## AlCrO3 (R3c), temperature: 600, mass of: Al, mass: 52.0
Boltzmann equation in r²SCAN+U, with Al's mass set to 52 results
remark: without scattering by spins
r2SCAN+U Boltzmann-transport lattice thermal conductivity κ_lat at 600 K, averaged over x, y and z, with the mass of one element artificially changed: 12.75 W/(m·K)
largest eigenvalue of the κl tensor at 600 K (Peierls–Boltzmann equation, r2SCAN+U, mass of one species rescaled): 13.54 W/(m·K)
lattice thermal conductivity along the least conductive direction at 600 K (BTE, r2SCAN+U, atomic mass of one element modified): 12.36 W/(m·K)
lattice thermal conductivity anisotropy ratio κ_max/κ_min at 600 K (BTE, r2SCAN+U, one element's mass changed): 1.10
average κL without isotope scattering at 600 K (r2SCAN+U BTE, one element's mass changed): 12.77 W/(m·K)
lattice thermal conductivity along the a axis at 600 K from the Boltzmann transport equation using r²SCAN+U, with the mass of one element altered: 12.36 W/(m·K)